Ac2NOCl (space group P3m1) | DD-r2SCANH | calculated largest gap near E_F 3.512 eV | calculated highest occupied to lowest unoccupied eigenvalue gap 3.512 eV
CsSrBr3 (cesium strontium bromide) (space group R3c), (11-20) surface, 4.2-Å-thick slab | PBEsol+D3(BJ) (remark: doubtful: it includes the strain energy of another functional's geometry) | γ_surf 0.35 J/m2
Cd5ZnS2Se4 (space group Cm), neutral selenium on the sulfur site (site 2 of 2), periodic cell with 36 atoms | PBEsol | calculated largest gap near E_F 0.715 eV | calculated highest occupied to lowest unoccupied eigenvalue gap 0.715 eV
LaNbO4 (space group Cmc21), (110) surface, 7.6 Å film | LDA (remark: doubtful: it includes the strain energy of another functional's geometry) | γ_surf 1.06 J/m2
Co3PtNi2(11-20) (space group P3m1), 5.1-Å-thick slab | HSEsol (remark: doubtful: the run may have ended in a false, metastable or unconverged electronic or spin state) | density of states N(E) averaged over approximately E_F ± 0.2 eV 0.221 states/eV per atom | spin polarization near the Fermi level 20.04 %
Ga4N3As (space group Cm), (010) surface, 8.4 Å film | r2SCAN | electron affinity 4.24 eV
Pt4Ni5, (100) film, roughly 8 Å in thickness, a {110} face of the cubic parent, outermost nickel substituted with iron | r2SCAN | density of states N(E) averaged over approximately E_F ± 0.2 eV 0.804 states/eV per atom | spin polarization near the Fermi level -55.22 % | largest on-site spin moment 3.358 μ_B
Au4Cu (space group I4/mmm), (101) surface, 11.3 Å film | LDA | calculated energy band gap 0.00 eV